First-principles data

According to r2SCAN molecular dynamics, the recoil ejection of Cl from the surface of surface obtained by adding 10.1 Cl atoms per nm² to bare Mo(100) (T = 0 K, cell area A = 0.79 nm², outward recoil ⊥ surface, outermost Cl bound to 2 substrate Mo atoms) (remark: not checked against measurements) has an estimated outward kinetic energy of the ejected Cl atom after a recoil of 3.985 eV of 0.19 eV and an estimated outward kinetic energy of the ejected Cl atom after a recoil of 5.71 eV of 1.83 eV.